| formula | symmetry | system | functional | result |
|---|---|---|---|---|
| Hg2SeTe | P-4m2 | (100) surface, 15.7 Å film | HISS+SOC | ionization potential 5.43 eV |
| Ti3Pt2PdZn2Al | Amm2 | (010) surface, 12.8 Å film | r²SCAN+SOC | workfunction 4.50 eV |
| Ga2In5Sb7 | F222, no. 22 | Sn substitutional on In (site 3 of 3), 1-in-15 replacement | SevenNet-0 (machine-learned potential) | substitutional energy 0.05 eV |
| AsCsMn | P4/nmm, no. 129 | Sb substitutional on Mn, 1-in-8 replacement | hybrid DFT (HSE06) | maximum spin magnetic moment on a single atom 4.220 μ_B |